Q: What does r²SCAN+rVV10 give for triclinic CaGa2S3Se [No. 1]?
A: The hole conductivity effective mass (directional harmonic mean) is 1.227 m_e.

Q: What does MN15-L give for tetragonal In2AlP2As [No. 119]?
A: The hole conductivity effective mass (directional harmonic mean) is 0.240 m_e.

Q: What does r2SCAN give for orthorhombic B4PAs2Sb [No. 25]?
A: The hole conductivity effective mass (directional harmonic mean) is 0.244 m_e.

Q: What does AK13 give for orthorhombic Ga2Al2As3Sb [No. 42]?
A: The hole conductivity effective mass (directional harmonic mean) is 0.233 m_e.

Task: estimate the AM05 result for tetragonal Ba2Ca2BiTe2Br [No. 139].
Answer: hole conductivity effective mass (directional harmonic mean) 0.288 m_e

Q: What does PBEsol give for Fr2TlInCl6 [Fm-3m]?
A: The hole conductivity effective mass (directional harmonic mean) is 0.644 m_e, the G_H is 7.70 GPa, the VRH-averaged elastic modulus E is 20.66 GPa, the elastic constant C11 is 46.01 GPa and the elastic constant C12 is 9.55 GPa.

Task: estimate the r²SCAN+D4 result for orthorhombic RbLiCdSeS [No. 20].
Answer: hole conductivity effective mass (directional harmonic mean) 0.780 m_e

Q: What does r2SCAN give for tetragonal Mg2SnGeAs4 [No. 82]?
A: The hole conductivity effective mass (directional harmonic mean) is 0.207 m_e and the max. Γ phonon freq. (computed cell) is 297.8 cm⁻¹.

Task: estimate the EV93 result for tetragonal LiZn2AlO4 [No. 121].
Answer: hole conductivity effective mass (directional harmonic mean) 1.123 m_e

Q: What does r2SCAN give for orthorhombic RbLi2Sb [No. 38] (remark: doubtful)?
A: The hole conductivity effective mass (directional harmonic mean) is 0.448 m_e.

Task: estimate the PBEsol result for monoclinic Mg3BeH4F4 [No. 5] (remark: doubtful).
Answer: hole conductivity effective mass (directional harmonic mean) 2.679 m_e

Task: estimate the MVS result for AlNbO4 [P21/c].
Answer: hole conductivity effective mass (directional harmonic mean) 2.834 m_e

Task: estimate the PBEsol result for tetragonal AgAl2AsTe2 [No. 119] (remark: doubtful).
Answer: hole conductivity effective mass (directional harmonic mean) 0.222 m_e

Q: What does HSE06 give for rhombohedral MgCr2SnO6 [No. 146]?
A: The hole conductivity effective mass (directional harmonic mean) is 2.627 m_e and the largest local magnetic moment (spin contribution) is 2.632 μB.

Q: What does WC give for trigonal Li2SrS2 [No. 164]?
A: The hole conductivity effective mass (directional harmonic mean) is 0.623 m_e.

Q: What does PBEsol give for RbBaHgBi [F-43m]?
A: The hole conductivity effective mass (directional harmonic mean) is 0.374 m_e, the G_H is 14.10 GPa, the VRH-averaged elastic modulus E is 35.15 GPa, the elastic constant C11 is 37.19 GPa and the elastic constant C12 is 16.02 GPa.